{"formula": "Nb3W2Mo", "sg": "P4mm", "case": "(110) surface, 4.5 Å film", "xc": "HSE06 hybrid DFT", "work function [eV]": 4.48}
{"formula": "Ag2PO4 (001)", "sg": "Fddd", "case": "film thickness 14.8 Å", "xc": "SOGGA", "remark": "doubtful: it includes the strain energy of another functional's geometry", "surface energy [J/m2]": 0.77}
{"formula": "NaLi4NBr2", "sg": "R-3m", "case": "neutral Na vacancy (V(Na)), 32-atom simulation cell, with respect to the elemental phases", "xc": "PET-OMat-S (machine-learned potential)", "defect formation energy [eV]": 1.14}
{"formula": "Nb3V4Sn2", "sg": "P-3m1", "xc": "SG4", "density of states within about 0.2 eV of the Fermi level [states/eV per atom]": 1.140}
{"formula": "LaScC (010)", "sg": "Pmmn", "case": "film thickness 13.7 Å", "xc": "r2SCAN meta-GGA", "mean distance to the nearest neighbour [Å]": 2.353, "distance between the film's outermost nuclei [Å]": 11.79, "shortest distance between two atoms [Å]": 2.183}
{"formula": "Sr2Ir3CuGa4", "sg": "P-4m2", "case": "neutral H interstitial (H(i)), supercell size: 30 atoms", "xc": "HSEsol", "density of states within about 0.4 eV of the Fermi level [states/eV per atom]": 0.363}
{"formula": "Ti2C (100)", "sg": "Pnma", "case": "film thickness 19.8 Å", "xc": "HSE06 hybrid DFT", "remark": "doubtful: it includes the strain energy of another functional's geometry", "surface energy [J/m2]": 2.88}
{"formula": "CrSi", "sg": "P4/nmm", "xc": "SCAN+rVV10", "density of states within about 0.2 eV of the Fermi level [states/eV per atom]": 0.340, "mean Fermi velocity [10⁵ m/s]": 3.480}
{"formula": "ordered Ge0.75Si0.25C", "sg": "Cm", "xc": "WC", "calculated gap between filled and empty levels [eV]": 0.174}
{"formula": "BaVRuO6", "sg": "P312", "xc": "HSE06 hybrid DFT", "remark": "not the ground state", "net moment [μB/atom]": 0.33}
{"formula": "In3Al2AsSb4", "sg": "C2", "case": "neutral Al interstitial (Al(i)), supercell size: 30 atoms", "xc": "r2SCAN meta-GGA", "largest shift of a host atom [Å]": 0.274}
{"formula": "ZnInAsSe (11-20)", "sg": "R3m", "case": "film thickness 8.3 Å", "xc": "DFT (PBEsol)", "electron affinity [eV]": 4.02}
{"formula": "MgLaPd2Al", "sg": "P4/nmm", "xc": "DFT (PBEsol)", "remark": "without LO-TO splitting", "top optical phonon [cm-1]": 312}
{"formula": "TaPtTe5", "sg": "Cmcm", "case": "nanosheet, 1L", "xc": "DFT-LDA", "remark": "doubtful", "work function [eV]": 4.95}
{"formula": "Ti5Sn", "sg": "Cmmm", "xc": "DFT (PBEsol)", "volume [Å³/atom]": 17.2}
{"formula": "TiNiCuAl (110)", "sg": "F-43m", "case": "film thickness 4.2 Å", "xc": "DFT-LDA", "remark": "doubtful: it includes the strain energy of another functional's geometry", "surface energy [J/m2]": 2.13}
{"formula": "InGa4PSb4", "sg": "R3m", "xc": "BLYP", "density of states within about 0.2 eV of the Fermi level [states/eV per atom]": 0.063}
{"formula": "Bi2SSe2", "sg": "Pnma", "xc": "HSE06 hybrid DFT", "calculated smallest direct gap [eV]": 1.667}
{"formula": "Cs2TaBr6 (110)", "sg": "Fm-3m", "case": "film thickness 15.1 Å", "xc": "SOGGA", "remark": "doubtful: it includes the strain energy of another functional's geometry", "surface energy [J/m2]": 0.10}
{"formula": "MgHgI2", "sg": "R-3m", "case": "(11-20) surface, 10.2 Å film", "xc": "sX-LDA", "ionization energy [eV]": 5.66}
{"formula": "rock salt YN", "sg": "Fm-3m", "case": "Se-on-N substitution (Se(N)), 1/27 substitution", "xc": "DFT (PBEsol)", "substitution energy [eV]": 1.16}
{"formula": "CrIrGa2 (110)", "sg": "Fm-3m", "case": "film thickness 4.3 Å", "xc": "HSE06 hybrid DFT", "density of states within about 0.2 eV of the Fermi level [states/eV per atom]": 0.440, "spin polarisation near the Fermi level [%]": -4.34, "largest spin moment on one atom [μB]": 3.915}
{"formula": "Ge5S2Se2Te", "sg": "Cm", "case": "neutral Se vacancy (V(Se)) (site 2 of 2), supercell size: 30 atoms", "xc": "HSE12s", "remark": "doubtful: the cells may differ in a second way, such as a distortion that only some of them made, so their differences needn't come from the stated change", "calculated widest gap near the Fermi level [eV]": 0.355, "calculated gap between filled and empty levels [eV]": 0.355}
{"formula": "Hf3Ni2Si4", "sg": "C2/m", "xc": "AM05", "remark": "doubtful: it includes the strain energy of another functional's geometry", "energy of formation [eV/atom]": -0.88}